DFT results

Mo$_{3}$S$_{4}$SeTe (Cm, No. 8), nanosheet, 3 layers
functional: HSEsol
remark: doubtful
ionization potential: 4.62 eV